Simulation summary

Crystal, System, Functional, Remark, Result
the gas-phase protolysis W(OH)2Cl4 + H2O → W(OH)3Cl3 + HCl, -, PBE0-D3(BJ)//ωB97X-D3(BJ), the same calculation in ωB97M-V missed its lab check on transition metals' reaction enthalpies, ΔH of reaction at 298 K -3.8 kJ/mol
gas-phase ligand exchange between WH2Br3 and AlH3 to form WH3Br2 and AlH2Br, -, ωB97M-V//ωB97X-D3(BJ), not checked against measurements; strong spin-orbit coupling is left out, ΔH of reaction at 298 K -50.1 kJ/mol; ΔGr at 1 bar and 100 °C -54.8 kJ/mol; ΔGr at 1 bar and 200 °C -56.7 kJ/mol; ΔGr at 1 bar and 300 °C -58.8 kJ/mol; ΔGr at 1 bar and 400 °C -60.9 kJ/mol
gas-phase reaction TiH3F + H2 → TiH4 + HF, -, PW6B95-D3(BJ)//ωB97X-D3(BJ), the same calculation in ωB97M-V missed its lab check on transition metals' reaction enthalpies, ΔH of reaction at 298 K 235.6 kJ/mol
the gas-phase ligand exchange Rh(hfac)(CO)2 + AlCl3 → RhCl(CO)2 + Al(hfac)Cl2, hfac: hexafluoroacetylacetonate, r2SCAN-D4//ωB97X-D3(BJ), not checked against measurements, ΔH of reaction at 298 K -25.2 kJ/mol
gas-phase addition MoO2(acac)2 + Si2H6 → MoO(SiH3O)(SiH3)(acac)2, acac: acetylacetonate, ωB97M-V//ωB97X-D3(BJ), "not checked against measurements; a species has a lower, rearranged form", ΔH of reaction at 298 K -59.0 kJ/mol; ΔGr at 1 bar and 100 °C 9.0 kJ/mol; ΔGr at 1 bar and 200 °C 28.1 kJ/mol; ΔGr at 1 bar and 300 °C 47.3 kJ/mol; ΔGr at 1 bar and 400 °C 66.4 kJ/mol
gas-phase reaction SiF4 + (CH3)3CNH2 → SiF3NHC(CH3)3 + HF, -, ωB97M-V//ωB97X-D3(BJ), -, ΔH of reaction at 298 K 59.3 kJ/mol; ΔGr at 1 bar and 100 °C 62.8 kJ/mol; ΔGr at 1 bar and 200 °C 64.1 kJ/mol; ΔGr at 1 bar and 300 °C 65.4 kJ/mol; ΔGr at 1 bar and 400 °C 66.6 kJ/mol
gas-phase oxidative addition Ru(Me-amd)2(CO) + CH4 → RuH(Me-amd)2(CH3)(CO), "Me-amd: N,N'-dimethylacetamidinate", PBE0-D3(BJ)//ωB97X-D3(BJ), "the same calculation in ωB97M-V missed its lab check on transition metals' reaction enthalpies; a species has a lower, rearranged form; the path may end in a higher isomer of the product", ΔH of reaction at 298 K 78.2 kJ/mol
gas-phase reaction SnCl2 + PH3 → Sn(PH2)Cl + HCl, -, r2SCAN-D4//ωB97X-D3(BJ), -, ΔH of reaction at 298 K 92.2 kJ/mol
gas-phase ligand exchange between InH2(CH3) and AlH3 to form InH3 and AlH2(CH3), -, CCSD(T)//ωB97X-D3(BJ), not checked against measurements, ΔH of reaction at 298 K -18.5 kJ/mol
the gas-phase ligand exchange Ga(C2H5)3 + SiCl(CH3)3 → Ga(C2H5)2Cl + Si(CH2CH3)(CH3)3, -, r2SCAN-D4//ωB97X-D3(BJ), not checked against measurements, ΔH of reaction at 298 K -44.8 kJ/mol
gas-phase reaction Ga(CH3)(NH2)2 + NH3 → Ga(NH2)3 + CH4, -, ωB97M-V//ωB97X-D3(BJ), -, ΔH of reaction at 298 K -38.3 kJ/mol; ΔGr at 1 bar and 100 °C -35.5 kJ/mol; ΔGr at 1 bar and 200 °C -35.3 kJ/mol; ΔGr at 1 bar and 300 °C -35.3 kJ/mol; ΔGr at 1 bar and 400 °C -35.3 kJ/mol
gas-phase formation of SiHI2SiCl3 and H2 from SiH2I2 and SiHCl3 by silylation, -, PBE0-D3(BJ)//ωB97X-D3(BJ), not checked against measurements, ΔH of reaction at 298 K -5.3 kJ/mol
protonolysis reaction MoI4 + (CH3)3CNH2 → Mo((CH3)3CNH)I3 + HI in the gas phase, -, PW6B95-D3(BJ)//ωB97X-D3(BJ), the same calculation in ωB97M-V missed its lab check on transition metals' reaction enthalpies, ΔH of reaction at 298 K 27.3 kJ/mol
the gas-phase protolysis SiClF(CH3)2 + HF → SiClF2CH3 + CH4, -, CCSD(T)//ωB97X-D3(BJ), -, ΔH of reaction at 298 K -145.0 kJ/mol
the gas-phase protolysis PtH(CH3)(cod) + H2 → PtH2(cod) + CH4, "cod: 1,5-cyclooctadiene", PBE0-D3(BJ)//ωB97X-D3(BJ), the same calculation in ωB97M-V missed its lab check on transition metals' reaction enthalpies, ΔH of reaction at 298 K -58.4 kJ/mol
gas-phase reaction Ru(cyclo[CHCHCHCHN])(EtCp) + SiF(OSiH3)3 → Ru(cyclo[CHCHCHCHN])F + Si(OSiH3)3(cyclo[C(CH2CH3)CHCHCHCH]), second reactant: a molecular model of a fluoride; surface modeled: silica, ωB97M-V//ωB97X-D3(BJ), not checked against measurements, ΔH of reaction at 298 K 390.9 kJ/mol; ΔGr at 1 bar and 100 °C 385.0 kJ/mol; ΔGr at 1 bar and 200 °C 383.5 kJ/mol; ΔGr at 1 bar and 300 °C 382.0 kJ/mol; ΔGr at 1 bar and 400 °C 380.6 kJ/mol